formula & system & method & remark & result \\
\hline
substitutional Au on the Ru site in amorphous Ru72B28 & mean across local environments, one per site & PBEsol on r2SCAN geometries & not checked against measurements; a learned potential made the glass; some hops differ from the host atom's; sites were chosen for an easy hop of the host's atom & binding energy to a neighbouring Ru vacancy (positive if they attract) 0.47 eV \\
substitutional Ge on the Ru site in amorphous Ru50Ti50 & mean across local environments, one per site & r2SCAN & not checked against measurements; a learned potential made the glass; sites were chosen for an easy hop of the host's atom & binding energy to a neighbouring Ru vacancy (positive if they attract) 0.06 eV; barrier to hop into a neighbouring Ru vacancy 0.51 eV \\